First-principles data

Task: estimate the HSE06 at r2SCAN's lattice result for Sb on Si's site next to interstitial N in diamond cubic Si (space group Fd-3m) (charge +2, Cs symmetry, local vibrational mode: the highest of 2, mainly a stretch of Si-N).
Answer: ω_harm (64-site cell, 1 k-point) 900 1/cm

Q: What does r2SCAN+rVV10 give for the band of the O-H stretch of weakly hydrogen-bonded OH bonded to Si (the lower in wavenumber of 2 such; one mode per cell) at the reacting site after the step O-H* + HfBr4 → O-HfBr3* + HBr on α-cristobalite SiO2(101) slab bearing 4.9 single silanols (≡Si-OH) per square nanometer of surface (slab model with a cell area of 1.6 nm²) (remark: such values missed their lab check in r2SCAN+rVV10; the product may have lower forms)?
A: The harmonic frequency is 3628 1/cm and the ω_harm (D in place of H) is 2643 1/cm.

Task: estimate the HSE06 at r2SCAN's lattice result for the Nb–C complex (NbHf–CO) in monoclinic HfO2 (charge +3, at a 3-fold site of O, C1 symmetry, local vibrational mode: the only one) (remark: its lab check passed, but had no case like this; the structure may be metastable in r2SCAN).
Answer: harmonic vibrational frequency 967 1/cm

Q: What does GGA-PBEsol give for the band of the antisymmetric N-H stretch of NH2 bonded to Si (one mode per cell) at the reacting site after the step N-H* + MoF6 → N-MoF5* + HF on (0001) surface of β-Si3N4 bearing 6.0 NH2 and 6.0 NH per square nanometer (slab model with a cell area of 1.5 nm²) (remark: such values missed their lab check in r2SCAN+rVV10; the product may have lower forms)?
A: The harmonic frequency is 3503 1/cm.